With SevenNet-l3i5 (machine-learned potential), we obtain for neutral H_{i} in In3Pd2PtY3 [No. 157] (27-atom cell, from the pure elements) an energy of formation of -0.4 eV.

Calculations on neutral Vac_{I} (next to 3 Sr) in a sheet of CaI6Sr2 (45-atom cell, from the pure elements) with r2SCAN meta-GGA yield an energy of formation of 3.9 eV.

With r2SCAN meta-GGA, we obtain for neutral Vac_{Al} in Al2CuNb [No. 123] (32-atom cell, from the pure elements) an energy of formation of 2.8 eV.

With r2SCAN meta-GGA, we obtain for a neutral Ti vacancy (site 2 of 2) in Ti4GaAlN2 [P-6m2] (32-atom cell, from the pure elements) an energy of formation of 3.4 eV.

With DFT (PBEsol), we obtain for neutral Va_{V} in CrMoV2 [No. 225] (32-atom cell, from the pure elements) an energy of formation of 3.7 eV.

With optPBE-vdW, we obtain for neutral Vac_{Te} (next to 1 Hg and 3 Zn) in HgSeTe3Zn3 [No. 38] (32-atom cell, from the pure elements) (remark: doubtful: it includes the strain energy of another functional's geometry) an energy of formation of 0.8 eV.

With vdW-DF2, we obtain for neutral Vac_{S} (site 2 of 3) in Al2S3 [No. 12] (60-atom cell, Al-rich) (remark: doubtful: it includes the strain energy of another functional's geometry) an energy of formation of 1.2 eV.

Calculations on a neutral Ba vacancy (14-fold site) in Ba3In5 [P63/mmc] (32-atom cell, Ba-rich) with TM (remark: doubtful: it includes the strain energy of another functional's geometry) yield an energy of formation of 2.5 eV.

Calculations on neutral O_{i} in Cu3Pd7 [No. 12] (30-atom cell, Pd-rich) with r2SCAN meta-GGA yield an energy of formation of 0.8 eV.

Calculations on neutral Vac_{Pd} (site 3 of 4) in MgPd9Ti2 [No. 123] (48-atom cell, from the pure elements) with r2SCAN meta-GGA yield an energy of formation of 1.8 eV.

With HSE06 hybrid DFT, we obtain for neutral Bi_{Cu} in BiCu2Pd9 [No. 123] (24-atom cell, from the pure elements) (remark: doubtful: it includes the strain energy of another functional's geometry) an energy of formation of -1.2 eV.

Calculations on neutral Vac_{Si} in Fe4Nb5Si4 [No. 87] (26-atom cell, from the pure elements) with r2SCAN meta-GGA yield an energy of formation of 1.5 eV.

Calculations on neutral Vac_{Sr} (site 1 of 2) in Fe2GaO9Sr3 [No. 164] (45-atom cell, from the pure elements) with HSE06 hybrid DFT (remark: doubtful: it includes the strain energy of another functional's geometry) yield an energy of formation of 10.0 eV.

With PBEsol+D3, we obtain for a neutral Se vacancy (site 2 of 2) in Cd4Se3Te [Amm2] (32-atom cell, from the pure elements) (remark: doubtful: it includes the strain energy of another functional's geometry) an energy of formation of 3.0 eV.

Calculations on a neutral Cr-on-Co antisite in Mg2CrCo3S8 [R-3m] (28-atom cell, from the pure elements) with PET-OMat-S (machine-learned potential) (remark: not the ground state) yield an energy of formation of -0.9 eV.

Calculations on a neutral Si vacancy (site 2 of 2) in Sn3Si2 [Imma] (30-atom cell, Sn-rich) with MS-B86bl (remark: doubtful: it includes the strain energy of another functional's geometry) yield an energy of formation of 2.1 eV.

Calculations on neutral Vac_{Al} (site 4 of 5) in Al5As7Ga2 [No. 160] (42-atom cell, from the pure elements) with DFT (PBEsol) yield an energy of formation of 3.9 eV.

Calculations on neutral H_{i} in C5HfNbTi3 [No. 160] (40-atom cell, from the pure elements) with MACE-MPA-0 (machine-learned potential) yield an energy of formation of 0.6 eV.

Calculations on neutral Vac_{Mn} in Al2Mn [No. 70] (24-atom cell, Al-rich) with PET-OMat-S (machine-learned potential) yield an energy of formation of 1.0 eV.

With HSE06 hybrid DFT, we obtain for neutral Vac_{Ga} in GaRhZn2 [No. 123] (32-atom cell, from the pure elements) (remark: doubtful: it includes the strain energy of another functional's geometry) an energy of formation of 0.9 eV.

With DFT (PBEsol), we obtain for neutral Vac_{W} in O4WY [No. 15] (24-atom cell, from the pure elements) an energy of formation of 5.1 eV.

With r2SCAN meta-GGA, we obtain for neutral Pb_{Mg} (next to 4 S and 2 Se) in Mg2Pb4S5Se [No. 25] (24-atom cell, from the pure elements) an energy of formation of 1.9 eV.

Calculations on neutral O_{i} in AlGa4Mn [No. 140] (24-atom cell, from the pure elements) with r2SCAN meta-GGA (remark: doubtful: it includes the strain energy of another functional's geometry) yield an energy of formation of -2.1 eV.

With r²SCAN+rVV10, we obtain for neutral Vac_{Fe} (site 2 of 3) in CoFe3 [No. 139] (32-atom cell, Fe-rich) an energy of formation of 2.6 eV.

With BEEF-vdW, we obtain for neutral Vac_{Zn} in CuRh2Sc4Zn [No. 166] (32-atom cell, from the pure elements) (remark: doubtful: it includes the strain energy of another functional's geometry) an energy of formation of 0.9 eV.

Calculations on neutral Fe_{Ti} (site 1 of 2) in AlFe2GaRh2Ti2 [No. 115] (32-atom cell, from the pure elements) with DFT (PBEsol) yield an energy of formation of 2.0 eV.

With r2SCAN meta-GGA, we obtain for neutral Va_{V} (site 1 of 2) in C6Nb3V2W [No. 6] (24-atom cell, from the pure elements) an energy of formation of 4.4 eV.

With r2SCAN meta-GGA, we obtain for neutral Vac_{Sr} in H6NiSr [No. 166] (32-atom cell, from the pure elements) an energy of formation of 9.1 eV.

With r2SCAN meta-GGA, we obtain for neutral Vac_{O} (site 2 of 4) in MgO7Zn6 [No. 44] (28-atom cell, from the pure elements) an energy of formation of 4.6 eV.

Calculations on neutral Vac_{Si} in Pd5SiY [No. 123] (28-atom cell, from the pure elements) with HSE06 hybrid DFT (remark: doubtful: it includes the strain energy of another functional's geometry) yield an energy of formation of 4.2 eV.

Calculations on a neutral As interstitial in Ga6Al2N5As3 [P1] (32-atom cell, from the pure elements) with PET-OMat-S (machine-learned potential) yield an energy of formation of 2.4 eV.

Calculations on a neutral Co vacancy in Nb2Co2GaBi [I-42d] (24-atom cell, from the pure elements) with GAM (remark: doubtful: it includes the strain energy of another functional's geometry) yield an energy of formation of 1.9 eV.